Simulation summary

DFT-r2SCAN gives neutral interstitial K in tantalum pentoxide (Ta₂O₅) (Cmmm) (supercell size: 28 atoms) a largest shift of a host atom of 0.057 Å.
r2SCAN+rVV10 predicts that AlW (Fd3̄m) has a density of states within about 0.2 eV of the Fermi level of 0.189 states/eV per atom and a mean Fermi velocity of 4.492 10⁵ m/s.
DFT-PBEsol gives the (100) face of Cs₂GeI₄ (I4/mmm) (8.7 Å thin film) an ionization potential of 4.66 eV.
r2SCAN+rVV10 predicts that a Mn substitutional on vanadium in AlO₆Sc₂V (R3) (1 in every 4 substituted) has a calculated widest gap near the Fermi level of 1.432 eV and a calculated gap between filled and empty levels of 0.000 eV.
DFT-r2SCAN gives BaO₆RuSrTi (F4̄3m) a volume of 12.4 Å³ per atom.
r2SCAN+D3(BJ) predicts that Bi₅S₄SbTe₅ (P3m1) has a lattice constant a of 4.211 Å and a lattice constant c of 29.69 Å.
DFT-r2SCAN gives an In substitutional on Si in Ca₂Pt₆Si₃ (P31m) (1 in every 9 substituted) a lattice constant a of 7.343 Å, a lattice constant c of 4.212 Å, a mean distance from the doped site to its 5 nearest neighbours of 2.670 Å and a change in volume per atom of 1.959 %.
SevenNet-0 (machine-learned potential) gives F substituting for O (next to 3 Ge) in GeSiO4 (Pmmm) (1 in 32) a substitution energy of 0.32 eV.
HISS gives the (100) surface of Zn2CdTe3 (Cmc21) (13.1 Å film) a calculated band gap of 2.86 eV.
DFT-r2SCAN predicts that neutral interstitial Cu in ordered Rb₀.₅K₁.₅CdSn (Pm) (supercell size: 32 atoms) has a largest shift of a host atom of 0.317 Å.
DFT-PBEsol predicts that the (110) face of Al₂Co₃Si (P4/mmm) (3.9 Å thin film) has a surface energy of 2.25 J/m².
DFT-HSE06 gives V₂W₇ (P3̄m1) a calculated band gap of 0.00 eV.
BEEF-vdW gives a neutral Ga monovacancy (site 1 of 2) in Ga₂In₅PSb₆ (Cm) (supercell size: 42 atoms) a largest spin moment on one atom of 0.101 μB.
PET-OMAD-S (machine-learned potential) gives tantalum phosphide (TaP) (P2₁/m) a volume of 15.0 Å³ per atom.
MS0 predicts that Al₂Co₂TaTi (Pm) has a density of states within about 0.4 eV of the Fermi level of 0.574 states/eV per atom.
HSE06+D3(BJ) gives NiNb2S4Se2 (C2/m) a density of states within about 0.2 eV of the Fermi level of 0.142 states/eV per atom.